compound	space group	case	functional	remark	surface energy σ [J/m²]
Fe4Al3	I4/mmm	(001) surface, film 9.8 angstroms in thickness	DFT (r2SCAN)	-	1.19
Ta3Mo	P21/m	(010) surface, 4.6 Å film	EAM (force field)	-	2.05
Mg5Pt3	I4/mcm	(101) surface, 4.7 Å film	PET-OMat-S (machine-learned potential)	-	1.02
Cs2CrF6	Fm-3m	(110) surface, 6.3 Å film	r2SCAN+rVV10	doubtful: it includes the strain energy of another functional's geometry	0.16
Cd2ZnWO6	P21/c	(010) surface, film 8.2 angstroms in thickness	DFT (r2SCAN)	-	1.04
TaPt2	I4/mmm	(001) surface, film 16.8 angstroms in thickness	hybrid DFT (HSE06)	doubtful: it includes the strain energy of another functional's geometry	2.52
MgRh4Zn3	R-3m	(11-20) surface, film 6.4 angstroms in thickness	hybrid DFT (HSE06)	doubtful: it includes the strain energy of another functional's geometry	1.79
Fe2MnGeN	I4/mcm	(100) surface, film 7.7 angstroms in thickness	DFT (PBEsol)	not the ground state; doubtful	1.96
Ca3Pd2In3Ge	P-62m	(10-10) surface, film 6.6 angstroms in thickness	DFT (r2SCAN)	-	0.91
VNbO4	C2/c	(010) surface, film 10.0 angstroms in thickness	SevenNet-0 (machine-learned potential)	-	0.30
TiPdAl	P63/mmc	(10-10) surface, film 11.5 angstroms in thickness	EAM (force field)	-	1.34
AuAg	P-6m2	(11-20) surface, film 7.1 angstroms in thickness	DFT (PBEsol)	-	1.22
YScTe3	P21/m	(010) surface, film 4.2 angstroms in thickness	r2SCAN+rVV10+SOC	doubtful: it includes the strain energy of another functional's geometry	0.52
MgTl2Cl4	C2/m	(100) surface, film 11.6 angstroms in thickness	MS0	doubtful: it includes the strain energy of another functional's geometry	0.11
Tm2Pd2In	P4/mbm	(100) surface, 3.8 Å film	PET-OMat-S (machine-learned potential)	-	1.19
Au4GaSnSb2	I4/mmm	(100) surface, film 5.6 angstroms in thickness	PET-MAD-S 1.6 (machine-learned potential)	-	0.43
La2Ir	P-3m1	(10-10) surface, film 10.9 angstroms in thickness	DFT (PBEsol)	-	0.96
RhCoP	P4/nmm	(100) surface, 8.8 Å film	DFT (r2SCAN)	-	2.18
HfNb4N5	I4/m	(100) surface, film 10.5 angstroms in thickness	hybrid DFT (HSE06)	doubtful: it includes the strain energy of another functional's geometry	1.84
MgPd5Zn2	I4/mmm	(100) surface, film 10.2 angstroms in thickness	BEEF-vdW	doubtful: it includes the strain energy of another functional's geometry	1.29
MgGa2GeO6	C2/c	(010) surface, film 10.4 angstroms in thickness	DFT (r2SCAN)	-	1.28
Ag2Al	C2/c	(001) surface, film 11.5 angstroms in thickness	PET-OMat-S (machine-learned potential)	-	0.74
CuZn3Ga	Cmcm	(010) surface, film 11.5 angstroms in thickness	DFT (PBEsol)	-	1.11
SrInClBr2	P21/m	(010) surface, film 14.1 angstroms in thickness	HSE12+SOC	doubtful: it includes the strain energy of another functional's geometry	0.16
TaWN	P4/nmm	(100) surface, 9.2 Å film	HSE12s	doubtful: it includes the strain energy of another functional's geometry	3.81
Ru2Ir3Co2	C2/m	(100) surface, film 4.3 angstroms in thickness	PET-OMat-S (machine-learned potential)	-	2.41
Ir2NiGe4	C2/m	(110) surface, film 10.1 angstroms in thickness	DFT (PBEsol)	-	1.55
Rh4PdAl5	P4/mmm	(110) surface, 6.3 Å film	DFT (PBEsol)	-	2.01
CaSc4Ga5	P4/mmm	(110) surface, film 9.5 angstroms in thickness	r2SCAN-L	doubtful: it includes the strain energy of another functional's geometry	1.00
Hf6ZrTi2	P6/mmm	(10-10) surface, film 8.4 angstroms in thickness	MACE-MPA-0 (machine-learned potential)	-	1.95
SrAu2SiSe4	I222	(010) surface, film 19.3 angstroms in thickness	WC	doubtful: it includes the strain energy of another functional's geometry	0.45
Na2PdH6	Fm-3m	(111) surface, film 4.2 angstroms in thickness	r2SCAN-L	doubtful: it includes the strain energy of another functional's geometry	0.21